Calculations on the gas-phase electron-impact dissociative ionization CF₂I₂ + e⁻ → I⁺ + CF₂I + 2e⁻ with ωB97M-V//ωB97X-D3(BJ) yield a 0 K thermochemical limit for the reaction of 12.29 eV.

With CCSD(T)//ωB97X-D3(BJ), we obtain for the gas-phase dissociative ionization e⁻ + SiCpH3 → SiH3 + Cp⁺ + 2 e⁻ (remark: not checked against measurements) a 0 K thermochemical limit for the reaction of 11.41 eV.

Calculations on electron-impact ion-pair formation from gas-phase Cr(CO)₄ producing Cr(CO)₃⁻ and CO⁺ with B2GP-PLYP-D3(BJ)//ωB97X-D3(BJ) (remark: not checked against measurements; the double hybrid and the other functionals disagree; a ground state's spin is unsure) yield a 0 K thermochemical limit for the reaction of 15.65 eV.

With B2GP-PLYP-D3(BJ)//ωB97X-D3(BJ), we obtain for the gas-phase ion-pair dissociation e⁻ + SiClBrI₂ → SiClBrI⁺ + I⁻ + e⁻ (remark: not checked against measurements) a 0 K thermochemical limit for the reaction of 7.51 eV.